First-principles data

Sr2ZnSi3 (Cm); DFT-PBEsol; density of states within about 0.2 eV of the Fermi level: 0.256 states/eV per atom; shear modulus (Hill average): 36.49 GPa; Young's modulus (Hill average): 88.68 GPa; Drude plasma energy (mean over directions): 2.428 eV; resistivity times mean free path, ρλ (mean over directions): 40.64 10⁻¹⁶ Ω m²; Poisson's ratio (Hill average): 0.215
AgCuO$_{4}$V$_{2}$ (P-6m2); PET-OMat-S (machine-learned potential) (remark: doubtful: it relaxed to a cell whose proportions differ from the given one's by over 8%); elastic constant C44: 17.20 GPa; Poisson's ratio (Hill average): 0.390; longitudinal speed of sound in a polycrystal: 5.653 km/s; transverse speed of sound in a polycrystal: 2.397 km/s; elastic Debye temperature: 348.5 K
Cd$_{2}$MgSTe$_{2}$ (P3m1); PBEsol+SOC; hole mass (harmonic mean over directions): 0.154 m_e; shear modulus (Hill average): 14.49 GPa; Young's modulus (Hill average): 39.09 GPa; elastic constant C11: 66.99 GPa; elastic constant C12: 33.10 GPa
ScHfZn4 (P4/mmm); DFT (r2SCAN) (remark: doubtful); Drude plasma energy (along c): 5.140 eV; resistivity times mean free path, ρλ (along c): 11.76 10⁻¹⁶ Ω m²
InGa4As4P (Imm2); DFT (r2SCAN); mean electron mass: 0.06 electron masses
In$_{2}$Ir (P4/mmm); AM05; volume: 19.9 Å³ per atom
PbSi4C (Imm2), -2.4% uniaxial strain along [010]; DFT (r2SCAN) (remark: doubtful: the k-mesh, or the interpolation on it, may be too coarse; without LO-TO splitting); top optical phonon: 618 cm⁻¹
ordered Ga$_{0.6}$Al$_{0.4}$Bi (I-4m2); optB88-vdW; volume: 33.4 Å³ per atom
hexagonal diamond Si (P63/mmc), -1% uniaxial strain along [0001]; DFT (r2SCAN); lowest optical phonon at the zone centre (negative if imaginary): 105.5 cm⁻¹; mean lattice thermal conductivity at 300 K: 129.0 W/(m K); lattice thermal conductivity across the c axis at 300 K: 133.6 W/(m K); lattice thermal conductivity along the c axis at 300 K: 119.8 W/(m K); mean lattice thermal conductivity at 300 K with a single isotope of each element: 136.7 W/(m K) [expt.: unstrained Si (Fd-3m): thermal conductivity = 150 W/(m K) (bulk); unstrained Si (diamond cubic, Fd-3m): thermal conductivity = 150 W/(m K) (300 K)]
Hg4STe2Se (Cm, no. 8); DFT (r2SCAN); density: 7.703 g/cm³; mean distance to the nearest neighbour: 2.680 Å; lattice constant a: 16.52 Å; lattice constant b: 4.473 Å; lattice constant c: 7.702 Å; β of the conventional cell: 117.7 °
Al$_{2}$BaSe$_{6}$Si (P1); PBEsol+D3; hole mass (harmonic mean over directions): 1.037 m_e
BSe (P-3m1); HSE06+D3 (remark: without LO-TO splitting); top optical phonon: 1053 cm⁻¹
AgCl$_{4}$In (I-4), 3 GPa; r2SCAN+D3(BJ)+SOC; volume: 24.5 Å³ per atom
BGaP$_{2}$ (P3m1); DFT-PBEsol; energy of formation: -0.16 eV per atom
ClFeO$_{6}$Rb (P312); DFT (r2SCAN); net moment: 0.22 μB per atom
Al3B2P5 (R3m); DFT-PBEsol (remark: doubtful: the k-mesh, or the interpolation on it, may be too coarse); lattice thermal conductivity along the c axis at 300 K: 22.48 W/(m K)
SSe$_{7}$Ti$_{2}$Zr$_{2}$ (Cm); r2SCAN+rVV10 (remark: doubtful: the gap is so narrow that the bands may be crossed or inverted); theoretical band gap: 0.07 eV
Hg5S2SeTe2 (R3m); DFT (r2SCAN); density: 7.658 g/cm³; mean distance to the nearest neighbour: 2.666 Å; lattice constant a: 4.409 Å; lattice constant c: 54.13 Å; mean distance from the Hg site to its 4 nearest neighbours: 2.707 Å
Mg$_{5}$O$_{6}$Zn (P-3m1), +2.25% (0001) biaxial strain; DFT-PBEsol; lowest optical phonon at the zone centre (negative if imaginary): 94.01 cm⁻¹; mean lattice thermal conductivity at 300 K: 9.882 W/(m K); lattice thermal conductivity across the c axis at 300 K: 11.64 W/(m K); lattice thermal conductivity along the c axis at 300 K: 6.355 W/(m K); mean lattice thermal conductivity at 300 K with a single isotope of each element: 10.22 W/(m K)
As$_{6}$PbSn$_{5}$ (Cm); rVV10 (remark: without LO-TO splitting); top optical phonon: 206 cm⁻¹
CdHgSe$_{3}$Zn (Cc), +2% [010] uniaxial strain, lateral dimensions fixed; r2SCAN+D3(BJ)-ATM; energy relative to the unstrained cell: 2.859 meV/atom; uniaxial stress, positive in tension: 1.712 GPa
CoTa (Pm-3m), in the unit cell of VCo; MACE-MPA-0 (machine-learned potential) (remark: without LO-TO splitting); top optical phonon: 234 cm⁻¹
HfN (P63/mmc); DFT-PBEsol; elastic constant C13: 141.5 GPa; elastic constant C33: 583.7 GPa; elastic constant C44: 140.1 GPa; Poisson's ratio (Hill average): 0.244; longitudinal speed of sound in a polycrystal: 6.084 km/s; transverse speed of sound in a polycrystal: 3.540 km/s [expt.: HfN (cubic, Fm-3m): Poisson's ratio = 0.25]
AlInScY (P4mm); hybrid DFT (HSE06); energy of formation: -0.50 eV per atom
SnO2 (Pnma), on the lattice of PbO2; MS-B86bl; theoretical smallest direct gap: 0.846 eV [expt.: unstrained SnO2 (rutile, P42/mnm): band gap = 3.5 eV]
AgAu$_{4}$Sn$_{3}$ (Pmm2), ε_[001] = -2%, uniaxial; DFT (r2SCAN); density of states within about 0.2 eV of the Fermi level: 0.361 states/eV per atom; energy relative to the unstrained cell: 0.552 meV/atom; uniaxial stress, positive in tension: -0.404 GPa
cubic Hf3N4 (I-43d), +3% uniaxial strain along [110]; DFT-PBEsol; lowest optical phonon at the zone centre (negative if imaginary): 91.68 cm⁻¹
ordered Mg$_{0.4}$Zn$_{0.6}$S (R3m), +2.25% [1-100]/[11-20] shear strain; DFT-PBEsol; lowest optical phonon at the zone centre (negative if imaginary): 44.49 cm⁻¹
In$_{2}$KLiSe$_{4}$ (I-4); DFT-PBEsol (remark: without LO-TO splitting); top optical phonon: 222 cm⁻¹
N$_{4}$Sc$_{2}$Ti$_{3}$ (P-3m1), in the unit cell of Sc$_{2}$Hf$_{3}$N$_{4}$; DFT (r2SCAN); resistivity from phonons at 300 K (in the basal plane): 80.61 μΩ cm; resistivity from phonons at 300 K (along c): 62.65 μΩ cm; electron-phonon coupling constant λ: 0.573; electrons' mean free path at 300 K: 2.571 nm
LaNiSi$_{2}$ (R-3m), in the unit cell of SrNiSi$_{2}$; DFT (r2SCAN); lowest optical phonon at the zone centre (negative if imaginary): 119.7 cm⁻¹; resistivity from phonons at 300 K (in the basal plane): 18.98 μΩ cm; resistivity from phonons at 300 K (along c): 30.12 μΩ cm; electron-phonon coupling constant λ: 0.342; electrons' mean free path at 300 K: 7.621 nm
AgF$_{6}$HfRb (P312); hybrid DFT (HSE06); energy of formation: -3.14 eV per atom